Within GGA-PBEsol, Ta at the Σ5 (310)[001] symmetric tilt grain boundary in fcc Rh (one solute atom per 0.91 nm²) (remark: the same calculation in r2SCAN missed its lab check) is found to have a segregation energy at the most stable site, relative to a substitutional site in bulk Rh (negative = favorable segregation) of -0.22 eV.